Crystal & Symmetry & System & Method & Result \\
\hline
CaY2Al9 & R-3m & - & revTPSS & N(E) within ~0.4 eV of E_F 0.457 states/eV per atom \\
Mg2Y3Ag & P4/mmm & - & DFT-PBEsol & lowest optical phonon frequency at Γ (imaginary shown as negative) 73.95 cm^-1 \\
CrLaS₃ & Pnma & - & PBEsol+SOC & net magnetization 0.60 Bohr magnetons per atom \\
LaPd2Al3 & P6/mmm & In substituting for Al, 11.1% In & DFT-r2SCAN & N(E) within ~0.4 eV of E_F 0.457 states/eV per atom \\